With N12, we obtain for Nb_Si in β-K2SO4-type barium orthosilicate (1-in-4 replacement) a net spin moment of the cell of 1 μB and a largest spin moment on one atom of 0.363 μB.